DFT results

Formula, Space group, System, Theory, Remark, Calculated Eg [eV]
Cd2 Mg1 Pb3 Sc6, C2/m, -, HSE06 hybrid DFT, -, 0.0
Ag7 Au2 Sn3, P3m1, on the lattice of Ag7Cu2Sn3, DFT (PBEsol), -, 0.0
Zr2TiS3Se3, R3, +1% uniaxial strain along [11-20], r2SCAN meta-GGA, -, 0.5
O8 Sb1 Ti3 Zn2, R-3m, "+2% biaxial strain in the (10-10) plane, other dimensions held", r²SCAN+SOC, -, 0.0
Sr2Ir, Fm-3m, -, HSE06 hybrid DFT, -, 0.0
C7 Mo3 Si4, R3m, -, DFT (PBEsol), -, 0.0
La2 O5 Se2 Sn2, I4/mmm, -, HSE06 hybrid DFT, -, 0.8
MgPt4PdSb, P4/mmm, "+1.5% biaxial strain in the (001) plane, other dimensions held", HSEsol, -, 0.0
Hf3 In5, Pmmm, -, OFR2, -, 0.0
Hf1 Se4 Ti1, C2/m, -, SCAN+rVV10, doubtful: the gap is so narrow that the bands may be crossed or inverted, 0.1
anti-ThCr2Si2-type Gd2BiO2, -, -2% biaxial strain in the (001) plane, HSE06 hybrid DFT, -, 0.0
Ag1 Al4 Co1 Ni1 Pt1, Pmmm, -, HSE06 hybrid DFT, doubtful: it relaxed to a cell whose proportions differ from the given one's by over 8%, 0.0